Simulation summary

Within PBEsol, Zr2VC (space group P63/mmc) is found to have an energy of formation of -0.20 eV per atom.

SrYO4 (space group C2/m) was studied in SevenNet-l3i5 (machine-learned potential), where its energy of formation equals -2.35 eV per atom.

Within HSE06, Mo2W3Al (space group Cm) is found to have an energy of formation of -0.03 eV per atom.

Within r2SCAN, Cd4SnS3Te2 (space group R3m) is found to have an energy of formation of -0.51 eV per atom.

Within rev-vdW-DF2, VRh (space group Cmmm) (remark: doubtful: it includes the strain energy of another functional's geometry) is found to have an energy of formation of -0.38 eV per atom.

V2Mo3Cr4 (space group P-3m1) was studied in PET-OMat-S (machine-learned potential), where its energy of formation equals -0.03 eV per atom.

Within HSE06, V4W5 (space group I4/mmm) (remark: doubtful: it includes the strain energy of another functional's geometry) is found to have an energy of formation of -0.09 eV per atom.

MgGa6Al (space group P4/mmm) was studied in HSE06, where its energy of formation equals 0.00 eV per atom.

EuSnF7 (space group P21) was studied in SOGGA (remark: doubtful: it includes the strain energy of another functional's geometry), where its energy of formation equals -3.01 eV per atom.

Sn2SiGeO8 (space group C2) was studied in MACE-MPA-0 (machine-learned potential), where its energy of formation equals -1.93 eV per atom.

YAl (space group Cmcm) was studied in r2SCAN (remark: doubtful: it includes the strain energy of another functional's geometry), where its energy of formation equals -0.47 eV per atom.

A two-dimensional structure of V2Se3 (space group C2/m) (layer number N = 1) was studied in SOGGA (remark: doubtful: it includes the strain energy of another functional's geometry), where its energy of formation equals -0.74 eV per atom.